Computed values

MS2 predicts that Si2GeN4 [P21/m] (remark: doubtful: it includes the strain energy of another functional's geometry) has a formation energy from the elements of -0.79 eV/atom.
DFT-LDA gives the (311) surface of Ru [Fm-3m] (13.5 Å film) an average nearest-neighbor distance ⟨dNN⟩ of 2.587 Å, a distance between the top and bottom atomic planes of the slab of 12.14 Å and a closest atom–atom distance of 2.523 Å.
DFT (PBE) gives a silicon substitutional on indium (next to 1 As and 3 P) in In2Ga4P3As3 [P1] (substituted fraction x = 1/6) a calculated largest gap near EF of 0.390 eV and a calculated HOMO-LUMO gap of 0.000 eV.
vdW-DF-cx predicts that a neutral Ga-on-S antisite (site 2 of 4) in In3Ga9Te2SeS9 [P31m] (24-atom cell) (remark: doubtful: the moment doesn't fit the electron count, so bands are partly filled on this k-mesh) has a net magnetic moment of the simulation cell (spin only) of 0.835 μB and a largest atomic spin magnetic moment of 0.223 μB.